Computed values

monoclinic GaCdAgTe3 (space group Cm) by DFT (r2SCAN) (remark: doubtful: the gap is so narrow that the bands may be inverted) => hole mass (harmonic mean over directions) 0.130 m_e
Hf2PtNiSi2 (space group R3m) by DFT (LDA) => hole mass (harmonic mean over directions) 0.747 m_e
K2NaYCl6 (space group R-3) by WC (remark: doubtful) => hole mass (harmonic mean over directions) 1.269 m_e
monoclinic ZnSnS2 (space group Cm) by rev-vdW-DF2 => hole mass (harmonic mean over directions) 0.474 m_e
monoclinic InZnRbAs2 (space group C2/m) by r²SCAN+D4+SOC => hole mass (harmonic mean over directions) 0.284 m_e
tetragonal Bi3Ba4Li4Sb (space group I4mm) by DFT (r2SCAN) => hole mass (harmonic mean over directions) 0.209 m_e, energy of mixing from LiBaBi and LiBaSb in the P4/nmm structure 0.928 meV/atom
RbKNaLiTe2 (space group Pmm2) by SCAN (remark: doubtful) => hole mass (harmonic mean over directions) 1.022 m_e
tetragonal ZnNa2SiSe4 (space group I-4) by DFT (LDA) => hole mass (harmonic mean over directions) 0.483 m_e
monoclinic In2Sr3As4 (space group C2/m) by MS1 => hole mass (harmonic mean over directions) 0.254 m_e
orthorhombic ScGa4InN6 (space group Pmm2) by DFT (r2SCAN) => hole mass (harmonic mean over directions) 0.534 m_e, energy of mixing from Ga5ScN6 and In5ScN6 in the Pmm2 structure 14.12 meV/atom
Mg2Hg2STe3 (space group Pm) by HLE16 => hole mass (harmonic mean over directions) 0.387 m_e
monoclinic Sn2Ca2TeSeO12 (space group C2) by DFT (r2SCAN) (remark: doubtful) => hole mass (harmonic mean over directions) 4.689 m_e
BaBiS2F (space group P4/nmm) by DFT (LDA) => hole mass (harmonic mean over directions) 0.291 m_e
monoclinic Cu2C2N2SeS (space group Pm) by DFT (r2SCAN) => hole mass (harmonic mean over directions) 0.613 m_e
trigonal Pb2NaRbAs2 (space group P3m1) by MS1 => hole mass (harmonic mean over directions) 0.370 m_e
monoclinic RbKCs2Te2Se4 (space group Cm) by DFT (LDA) => hole mass (harmonic mean over directions) 1.362 m_e
CsRbPb2Br6 (space group P4/mmm) by DFT (r2SCAN) => hole mass (harmonic mean over directions) 0.174 m_e, energy of mixing from CsPbBr3 and RbPbBr3 in the Pm-3m structure -0.037 meV/atom
tetragonal AlPt2Hf2Sb (space group I-42d) by DFT (r2SCAN) => hole mass (harmonic mean over directions) 0.524 m_e, shear modulus (Hill average) 71.92 GPa, Young's modulus (Hill average) 186.7 GPa, elastic constant C11 234.4 GPa, elastic constant C12 115.9 GPa, elastic constant C13 113.0 GPa
Zn2Cd2STe3 (space group Cmm2) by DFT (r2SCAN) => hole mass (harmonic mean over directions) 0.243 m_e, energy of mixing from Cd4STe3 and Zn4STe3 in the P-43m structure 12.81 meV/atom
monoclinic CaSrBa2Se3S (space group Pm) by r²SCAN-L => hole mass (harmonic mean over directions) 0.547 m_e
monoclinic Pd2Ca3BaO6 (space group C2) by DFT (PBEsol) => hole mass (harmonic mean over directions) 1.876 m_e
orthorhombic ordered Si0.5Ge0.5O2 (space group C2221) by DFT (PBEsol) => hole mass (harmonic mean over directions) 2.587 m_e, energy of mixing from SiO2 and GeO2 in the P212121 structure 13.58 meV/atom
tetragonal InAlPt4Hf4Sb2 (space group I-4) by vdW-DF-cx => hole mass (harmonic mean over directions) 0.574 m_e
Zn4Sn3SiP8 (space group C2) by DFT (PBEsol) => hole mass (harmonic mean over directions) 0.200 m_e, energy of mixing from ZnSnP2 and ZnSiP2 in the I-42d structure 12.6 meV/atom